DFT results

A substitutional Nb impurity at the Hf site (Nb_Hf) in baddeleyite-type HfO2 (charge 0, spin 1/2, about C1 symmetry, nucleus: Nb with 7 O at 2.00 to 2.26 Å, part of the defect and with the most spin) was studied in PBEsol on HSE06 geometries (remark: transition-metal guests' couplings missed their lab check; much of the isotropic part may be the PAW potential's error; the PAW potential put a test molecule's isotropic part far off; the orbital term is left out, and may be large), where its ⁹³Nb isotropic hyperfine coupling constant equals -135 MHz.